Calculated properties

compound & symmetry & system & theory & remark & result \\
\hline
SrAgAs & P-6m2 & - & rSCAN & doubtful: it includes the strain energy of another functional's geometry & heat of formation -0.9 eV atom⁻¹ \\
cubic PtTi & P2₁3, #198 & same cell size and shape as PtAl & PET-OMat-S (machine-learned potential) & - & K0 257 GPa \\
tetragonal CoAg₅Al & I4mm, #107 & - & EAM (force field) & - & Hill shear modulus 36.54 GPa; Young's modulus (Voigt–Reuss–Hill average) 98.81 GPa; elastic stiffness c11 177.8 GPa; elastic stiffness c12 67.31 GPa; elastic stiffness c13 96.44 GPa; elastic stiffness c33 128.8 GPa \\
tetragonal ZrPd₅Ga & P4/mmm, #123 & - & SG4 & - & K0 176 GPa \\
Ba2Ca2Zn2AsPBi2 & Cm & on the lattice of Ba2Ca2Cd2AsPBi2 & hybrid DFT (HSE06) & - & computed band gap Eg 0.7 eV \\
W2CoPt9 & P4/mmm & - & PBEsol+DMFT & - & max. long-lived d moment (PM state) 1.842 Bohr magnetons; largest instantaneous d-shell magnetic moment 1.948 Bohr magnetons \\
K4CdZnSn2 & C2/m & C2/m order with 33% unlike pairs & hybrid DFT (HSE06) & - & computed band gap Eg 0.4 eV \\
monoclinic Mg₂ZrGeN₄ & P2/m, #10 & same cell size and shape as Mg₂ZrSnN₄ & DFT (r2SCAN) & - & mean nearest-neighbour distance 2.192 Å; mean distance between the germanium site and the 6 closest atoms 2.165 Å \\
tetragonal Ti₅Mo₄Cu & P4/mmm, #123 & - & EAM (force field) & - & atomic volume 16 Å³ per atom \\
rhombohedral PbSnHg₂Se₄ & R3m, #160 & - & DFT (r2SCAN) & - & calculated density 8.367 g/cm^3; mean nearest-neighbour distance 2.929 Å; a 4.195 Å; c-axis lattice parameter 40.74 Å; mean distance between the mercury site and the 6 closest atoms 2.915 Å \\
MnGe2 & P4/mmm & spins ferromagnetic & DFT (PBEsol) & - & a 2.847 Å; c-axis lattice parameter 5.350 Å; calculated density 7.664 g/cm^3; mean nearest-neighbour distance 2.471 Å \\
orthorhombic Sc₂Hf₆AsP₃ & Amm2, #38 & - & DFT (PBEsol) & - & atomic volume 18 Å³ per atom \\
Pb3Zn2Te5 & R-3m & on the lattice of Pb3Cd2Te5 & DFT (r2SCAN) & - & density of electronic states g(E) within roughly 0.2 eV on either side of the Fermi level 0.034 states/eV per atom \\
monoclinic Na₂ScBiSe₂S₂ & P2/m, #10 & ε_biax = +1.5% in the (001) plane & hybrid DFT (HSE06) & - & atomic volume 24 Å³ per atom \\
triclinic Pb₄H₆Cl₁₀Si₄ & P1̄, #2 & uniaxial strain ε = -3.6% along [100] & r2SCAN+D3(BJ) & doubtful & hole eff. mass (directional harmonic avg.) 5.524 m₀ \\
orthorhombic TiInSn & Cmcm, #63 & - & DFT (PBEsol) & - & density of electronic states g(E) within roughly 0.2 eV on either side of the Fermi level 0.616 states/eV per atom \\